Simulation summary

We ran DD-PBE0 on HSE06 geometries on Zn-site Re in wurtzite ZnO (space group P63mc) (charge +3, spin 1, about C3v symmetry, nucleus: Zn with 4 O at 1.90 to 2.23 Å, 3.11 Å from the atom with the most spin, mean of 3 alike) and found that its CQ(⁶⁷Zn) is 44.3 MHz and its integrated spin magnetization in the atom's Voronoi volume is 0.010 electrons.

We ran r2SCAN on HSE06 geometries on Al-site Zn paired with Al-site Zn in sapphire (Al2O3) (charge -1, spin 1/2, about C1 symmetry, nucleus: Zn with 6 O at 1.92 to 2.16 Å, part of the defect, 2.08 Å from the atom with the most spin) (remark: HSE06, which gave the structure, may spread the hole too far) and found that its CQ(⁶⁷Zn) is 20.1 MHz and its integrated spin magnetization in the atom's Voronoi volume is 0.090 electrons.

We ran PBEsol on HSE06 geometries on Al-site Zn paired with Al-site Ga in wurtzite AlN (space group P63mc) (charge 0, spin 1/2, about Cs symmetry, nucleus: Zn with 4 N at 1.96 to 2.21 Å, part of the defect, 2.21 Å from the atom with the most spin) and found that its CQ(⁶⁷Zn) is 47.4 MHz and its integrated spin magnetization in the atom's Voronoi volume is 0.060 electrons.

We ran PBEsol on HSE06 geometries on Ga-site Co in InGaZnO4 (space group P2/m) (Ga and Zn ordered in rows, charge -1, spin 3/2, about Cs symmetry, nucleus: Zn with 4 O at 1.94 to 2.01 Å, 3.31 Å from the atom with the most spin, mean of 2 alike) (remark: the sign means little, as η is near 1) and found that its CQ(⁶⁷Zn) is -7.42 MHz.